Computed values

Q: What does HSE06-D3(BJ)//r2SCAN+rVV10 give for the ligand transfer Cl* + Hacac → acac* + HCl, which hands acac to a top Hf atom (originally bonded to 4 O and 3 Cl) on Cl-terminated (-111) surface of monoclinic HfO2 with 9.2 Cl atoms per nm² (surface area of 1.31 nm² per cell) (remark: not checked against measurements; a far lower form of the product probably exists; includes the strain of a crowded layer)?
A: The ΔEr from isolated reactants to desorbed products is 0.30 eV, the reaction energy to the adsorbed products, referenced to the separated reactants, excluding desorption is -0.11 eV and the desorption energy of the product molecule is 0.41 eV.

Q: What does HSE06-D3(BJ)//r2SCAN+rVV10 give for the reaction SiH2(g) + H* → SiH3* (insertion in a surface bond) at a surface N atom on H-passivated GaN(000-1) (three out of four top-layer atoms carry H, 1.05 nm² simulation cell) (remark: not checked against measurements; a structure isn't fully relaxed)?
A: The transition state energy with respect to the isolated reactants is 0.17 eV.

Task: estimate the harmonic transition-state theory on r2SCAN+rVV10//rev-vdW-DF2 result for Si3H8(ad) → SiH3SiH2SiH2(ad) + H(ad) on Co/Si-terminated CoSi(100) precovered with CO at 3.4 × 10¹⁴ cm⁻² (in-plane cell area 1.17 nm²) (remark: the same calculation in rev-vdW-DF2 missed its lab check on clean surfaces' barriers; the slab's lower magnetic state isn't used).
Answer: log10 γ (reaction probability per gas-phase collision with the surface, no blocking by the layer, 300 °C) 0.0

Task: estimate the HSE06 on r2SCAN geometries result for an In atom (bonded to 5 O and 1 H; to 6 O without the defect; 2.07 Å from the defect) at interstitial H (charge -1; as H on metal; nearest metals Ga at 1.6 Å, In at 2.1 Å, In at 2.6 Å, In at 3.2 Å and In at 3.5 Å) in amorphous indium gallium oxide with an atomic In:Ga ratio of 2:1 (remark: such values missed their lab check, which had only other elements; a learned potential made the glass; usually not the lowest form at this charge; the sign means little, as η is near 1).
Answer: indium-115 quadrupolar coupling C_Q 257 MHz

Task: estimate the ωB97M-V/SMD//B3LYP-D4 result for the third transition state in the aqueous cleavage of the Si-N bond of Si(NHSiH3)2(NH2)-NHSiH3 (a cluster model of silicon nitride) by HF with H3PO4 (3 further explicit waters, etchant at 1 mol/L, its parts already together, associative path; at this point: Si-N breaks).
Answer: Si–N(leaving group) Wiberg bond index 0.15, IAO partial charge of the central Si 1.83 e and leaving N atom charge (IAO) -0.99 e

Q: What does transition-state theory on RPBE-D3(0) on r2SCAN+rVV10 geometries give for one Cl atom on free-standing single-layer 1H-WSe2 with an opposite-face Se divacancy of minimal separation (remark: not checked against measurements; bonds of the sheet break open; rough, by a factor of ten or more; no tunnelling)?
A: The log10 k (k in s⁻¹) for crossing the sheet's penetration barrier at 25 °C, starting from the landing site is -41.5 and the log10 k (k in s⁻¹) for crossing the sheet's penetration barrier at 400 °C, starting from the landing site is -11.4.

Q: What does ωB97X-D3(BJ) give for the transition state of the gas-phase oxidative addition Rh(acac) + H2S → RhH(acac)(SH) (triplet path; acac: acetylacetonate)?
A: The imaginary frequency ν‡ (absolute value) is 686 cm⁻¹, the net charge of the first reactant fragment from Hirshfeld population analysis is 0.05 e and the integrated spin density on the atoms of reactant 1 is 1.83.

Task: estimate the PBE0-D3(BJ) on r2SCAN+rVV10 geometries result for the reaction Si-O + CH3OH → Si-OCH3 + H-O of one molecule with one Si-O bond in SiO2 glass with six Si atoms per OH group (represented by Si36O75H6) (single 1.63 Å bond picked for low TS energy, attacked Si 4-fold coordinated by O, leaving O 2-fold coordinated by Si, bond angle at that O 138°) (remark: barely checked against measurements; the glass is a bond-switching model; probably about 0.2 eV too low, to judge by coupled cluster on molecules).
Answer: energy of the activated complex relative to the free gas and the bare glass 0.17 eV and ETS − E(lowest state of the molecule beside the bond) 0.74 eV

Task: estimate the PW6B95-D3(BJ)//ωB97X-D3(BJ) result for the gas-phase protolysis MoHCp(CO)3 + N2H4 → MoH(NH2NH)(CO)3 + CpH (remark: the same calculation in ωB97M-V missed its lab check on activation energies; the saddle lies below the separated products).
Answer: ΔH‡(298 K) relative to separated reactants on the singlet surface 134.8 kJ/mol

Q: What does r2SCAN+rVV10 give for an isolated slab with 6 metal-atom layers built from bulk antipolar Pbca Hf0.5Zr0.5O2 in the (001) orientation (indices based on a 10.0 × 5.2 × 5.1 Å cell, Hf/Zr alternating planes, bare surfaces, 2 La at Hf sites with 1 V_O per 53 Å² cell, dopants in the central layers) (remark: not checked against measurements; the doped film is only metastable)?
A: The mean doping-induced bond-vector change in cation layer 1 from the surface, averaged over both faces is 0.11 Å, the mean doping-induced bond-vector change in cation layer 2 from the surface, averaged over both faces is 0.24 Å and the mean doping-induced bond-vector change in cation layer 3 from the surface, averaged over both faces is 0.39 Å.

Task: estimate the HSE06 result for a single O vacancy near where noncrystalline Al2O3 meets the (11-20) face of ZnO (2.4 Å into the ZnO from interface 2, at a site bonded to 4 Zn, Fermi level at the VBM of ZnO, against O2 molecules) (remark: one site in one model; not converged with the cell's size; not checked against measurements).
Answer: formation energy of the defect with charge q = +2 -0.05 eV, formation energy of the defect with charge q = +1 2.11 eV and formation energy of the defect with charge q = 0 3.89 eV

Q: What does HSE06 on r2SCAN geometries give for an O atom (bonded to 2 In and 2 Ga; 2.37 Å from the defect) at interstitial H (charge -1; as H on metal; nearest metals Zn at 1.7 Å, Ga at 1.8 Å, In at 2.6 Å, Ga at 3.0 Å and Zn at 3.0 Å) in amorphous phase of In-Ga-Zn-O with 2:1:3 cation stoichiometry (remark: such values missed their lab check; a learned potential made the glass; usually not the lowest form at this charge; the sign means little, as η is near 1)?
A: The ¹⁷O quadrupole coupling constant (C_Q) is 2.86 MHz.

Q: What does rev-vdW-DF2 give for the dissociation step *Mo(C6H6)(CO)3 → *Mo(CO)3 + *C6H6 on H/Mo(110) with 11.4 H atoms per nm² already on the surface (in-plane cell area 1.75 nm²) (remark: this method missed its lab check on clean surfaces' barriers; the surface itself rearranges; only an estimate, as no saddle converged; the clean surface's value is doubtful)?
A: The transition-state energy relative to that on the clean surface, both referenced to the gas phase is 4.04 eV.

Q: What does B3LYP-D4/C-PCM give for the second transition state in the aqueous cleavage of the Si-Sb bond of SiF3-SbH2 (a cluster model of antimony-doped silicon) by OH⁻ (3 further explicit waters, etchant at 1 mol/L, associative path; at this point: Si-Sb breaks)?
A: The interatomic distance r(Si-Sb) for the bond to the departing group is 3.550 Å and the imaginary frequency (absolute value) is 62 cm⁻¹.

Task: estimate the r2SCAN ΔSCF on r2SCAN+rVV10 geometries result for a surface O atom (bonded to H and 2 La; accepting an H bond from O; 0.2 Å above the adsorbate-free surface's top heavy atom) beside the adsorbed product of the step O-Ta(NMe2)4* + H2O → O-Ta(NMe2)3(OH)* + HNMe2 (earlier: Ta(NMe2)5 binds at O-H and loses NMe2 as HNMe2) on hydroxylated hexagonal La2O3(0001) with a surface OH concentration of 10.0 × 10¹⁴ cm⁻² (adsorption density 0.83 nm⁻²) (remark: its lab check passed, but had no case like this; one of several forms of this termination; the surface is metastable, as it has a lower form; the substrate's O line converged slowly; the product may have lower forms; a little less sure, as it converged slowly).
Answer: O 1s CLS relative to the substrate component 2.36 eV and final-state term of ΔEB(O 1s) relative to the substrate peak 1.36 eV

Task: estimate the PBEsol on r2SCAN geometries result for vacancy-mediated rhenium diffusion in cubic hafnium monocarbide [Fm-3m] (Hf-site substitutional–vacancy pair, vacancy also on the Hf site) (remark: not checked against measurements).
Answer: binding energy of the solute–vacancy pair (positive values mean binding) 1.08 eV

Q: What does r2SCAN+rVV10 give for BCl3 on AlN(10-10) with NH2 on all top Al sites and H on all top N sites, one per site (1.08 intact molecules per nm²)?
A: The net charge of the adsorbed species by Bader partitioning is -0.07 e and the VL shift upon adsorption is 1.54 eV.

Task: estimate the DD-r2SCAN result for Ge on Si's site next to interstitial Si in diamond cubic Si [Fd-3m] (net spin 0 μB at charge +2 and 1 μB at charge +1) (remark: one charge is never the lowest (negative U)).
Answer: total mass-weighted distortion ΔQ (+2/+1) 3.06 amu^½ Å and max. atomic displacement, +2/+1 0.51 Å

Task: estimate the transition-state theory on r2SCAN+rVV10 result for a single Ni adatom on bare β-Si3N4(0001) (remark: this method missed its lab check on barriers; functionals disagree on its spin; the surface is metastable, as it has a lower form).
Answer: surface-diffusion hop rate per path, lowest-barrier direction, 25 °C 5.1e-11 s⁻¹, surface-diffusion hop rate per path, lowest-barrier direction, 100 °C 2.1e-06 s⁻¹, surface-diffusion hop rate per path, lowest-barrier direction, 250 °C 0.39 s⁻¹ and surface-diffusion hop rate per path, lowest-barrier direction, 400 °C 330 s⁻¹

Q: What does rev-vdW-DF2 give for the band of the O-H stretch of OH bonded to Hf and Si (one mode per cell) at the reacting site before the step Hf-O-H* + GaMe3 → Hf-O-GaMe2* + CH4 (earlier: HfCl4 binds at O-H and loses Cl as HCl, then H2O replaces the grafted group's Cl with OH, releasing HCl (three times)) on (101) surface of α-cristobalite SiO2 with 4.9 Q³ silanols/nm² (in-plane cell area of 1.6 nm²)?
A: The ⟨d⟩ of the stretching bonds is 0.979 Å.

Q: What does r2SCAN+rVV10//rev-vdW-DF2 give for the reaction Ru(CH2CHCHCH2)(PhEt)* + O* → Ru(cyclo[C(CHCH3)CHCHCHCHCH])(CH2CHCHCH2)* + OH* on Ru(0001) precovered with 5.0 O per nm² (1.59 nm² cell, PhEt: ethylbenzene) (remark: the same calculation in rev-vdW-DF2 missed its lab check on clean surfaces' barriers; the clean surface's cell may differ in width)?
A: The transition-state energy relative to that on the clean surface, both referenced to the gas phase is 0.74 eV.

Q: What does r²SCAN give for a boron substitutional on silicon adjacent to a carbon monovacancy in 4H-silicon carbide [P63mc] (4H polytype, charge 0, Cs symmetry, atom: the defect's B, with 3 C as neighbours)?
A: The highest local vibrational mode (LVM) frequency with only this atom allowed to move is 753 cm⁻¹, the Einstein wavenumber along the intermediate principal axis (all other atoms fixed) is 739 cm⁻¹ and the Einstein wavenumber along the softest principal axis (all other atoms fixed) is 603 cm⁻¹.

Task: estimate the harmonic transition-state theory on rev-vdW-DF2 result for the reaction N2H4* → 2 NH2* on Ir(111) precovered with 1.9 hfac per nm² (1.61 nm² cell, hfac: hexafluoroacetylacetonate) (remark: this method missed its lab check on clean surfaces' barriers; the layer rearranges into a higher form than its reference, and a lower one may exist; the barrier may be too low, as DFT didn't follow the whole path).
Answer: log10 of the reverse rate coefficient in s⁻¹ per surface site at 300 °C, for unit coverages of the reacting species 2.7

Task: estimate the HISS result for a chromium substitutional on indium in indium(III) phosphide (μ_tot(q = +1) = 2 μB, μ_tot(q = 0) = 3 μB) (remark: may be a broken-symmetry spin state).
Answer: total mass-weighted distortion ΔQ (+1/0) 2.32 amu^½ Å and max. atomic displacement, +1/0 0.14 Å